According to r²SCAN+rVV10, P42/nmc tetragonal Hf₀.₂₅Zr₀.₇₅O₂, Ca on 3.12% of cation sites, compensating O vacancies on 1.56% of O sites (σ = 0, single SQS configuration, Zr₂₄Hf₇CaO₆₃) has a mean Zr charge state from Bader partitioning, positive for electron loss of 2.69 e.
According to r²SCAN+rVV10, the antipolar o-phase (Pbca) of ZrO₂ in which N replaces 3.12% of the host anions and charge-balancing vacancies take up 1.56% of the O sublattice (Zr₃₂O₆₁N₂ cell, energetically most favorable orientation of this phase when held to the polar phase's (001) plane at -2% equibiaxial strain) has a mean Zr charge state from Bader partitioning, positive for electron loss of 2.67 e, a mean O charge state from Bader partitioning, positive for electron loss of -1.35 e and a mean N charge state from Bader partitioning, positive for electron loss of -1.68 e.